Crystal, Space group, Case, Method, Mean atomic volume [Å³ per atom]
SnSi4CGe4, R3m, -, PET-MAD-S 1.6 (machine-learned potential), 20
HfZrO4 (HZO), "Cmmm, no. 65", at a pressure of 4 GPa, PBE, 13